Simulation summary

When fluorite-type CoSi2 [Fm-3m] is calculated with PET-OMat-S (machine-learned potential), the bulk modulus is 178 GPa. Experimentally, CoSi2 (Fm-3m) has a bulk modulus of 158 GPa (298 K, 660 Å film on Si(100), from fitted C11 and C12, Brillouin scattering).

We ran DFT-LDA on the (100) surface of rutile TiO2 [P42/mnm] (9.3 Å film) (remark: doubtful: it includes the strain energy of another functional's geometry) and found that its surface energy is 1.03 J/m². As measured, TiO2 (rutile, P42/mnm) has a mean surface energy of 2.2 J/m² (anhydrous surface).